a two-atom system of uncharged Ca and Hf in free space (lowest electronic state found) was studied in scalar-relativistic r2SCAN, where its energy separation of the two lowest-lying electronic configurations found at an internuclear distance of 0.9 Å equals 0.35 eV, its energy separation of the two lowest-lying electronic configurations found at an internuclear distance of 1 Å equals 0.65 eV, its energy separation of the two lowest-lying electronic configurations found at an internuclear distance of 1.1 Å equals 0.01 eV, its energy separation of the two lowest-lying electronic configurations found at an internuclear distance of 1.2 Å equals 0.69 eV, its energy separation of the two lowest-lying electronic configurations found at an internuclear distance of 1.3 Å equals 0.75 eV and its energy separation of the two lowest-lying electronic configurations found at an internuclear distance of 1.4 Å equals 0.74 eV.